Ba2MnTe3 (space group Pnma, orthorhombic), neutral V_{Te} defect, site 4c at 0.19 0.25 0.78, Te-rich | r²SCAN+rVV10 | formation energy E_f: 3.95 eV
AgCrF7 (space group Pnma, orthorhombic), neutral V_{F} defect, site 4c at 0.11 0.25 0.64, F-rich | r2SCAN meta-GGA | formation energy E_f: 1.27 eV
La3Ga4Al7 (space group C2/m), neutral Ga vacancy, site 4i at 0.13 0 0.86, Ga-rich | r2SCAN meta-GGA (remark: ends as Al on Ga's site beside a vacancy of Al) | formation energy E_f: 0.90 eV
YbMn2Si2 (space group I4/mmm, tetragonal), neutral V_{Yb} defect, Yb-rich | r2SCAN meta-GGA | formation energy E_f: 3.87 eV